Calculated properties

* TMCS on bare Rh(111), non-dissociative adsorption, θ = 1.01 nm⁻²: r2SCAN+rVV10 (remark: at best metastable, as a reacted form is lower in r2SCAN+rVV10) shortest bond length between an Cl atom of the adsorbate and an Rh atom of the surface 2.49 Å, largest change in silicon-chlorine bond length on adsorption 0.057 Å
* Al(CH3)2ClF on Al/Rh-terminated RhAl(110): rev-vdW-DF2 closest Cl(ads)–Rh(surf) contact 2.54 Å, closest F(ads)–Al(surf) contact 1.87 Å, longest aluminum-carbon bond length in the adsorbate 1.96 Å, internal Al-Cl bond length of the adsorbate 2.28 Å, internal Al-F bond length of the adsorbate 1.81 Å